DFT results

With DFT (PBE), we obtain for a neutral Zr vacancy in HfZrCN in P4/mmm (32-atom cell) an average DOS within approximately ±0.4 eV of the Fermi level of 0.229 states/eV per atom.
With DFT (PBE), we obtain for v_Al[0] in BaCdAlSi2 in P3m1, No. 156 (30-atom cell) an average DOS within approximately ±0.4 eV of the Fermi level of 0.364 states/eV per atom.
Calculations on ZnNi2O4 in Fd-3m, No. 227 with DFT (PBE) yield an average DOS within approximately ±0.4 eV of the Fermi level of 0.515 states/eV per atom, a spin polarization P close to the Fermi level of 88.84 % and a highest spin moment of any atom of 0.774 μ_B.
With r2SCAN meta-GGA, we obtain for CaCu5-type YNi5 an average DOS within approximately ±0.4 eV of the Fermi level of 0.886 states/eV per atom, a spin polarization P close to the Fermi level of -53.23 % and a highest spin moment of any atom of 0.527 μ_B.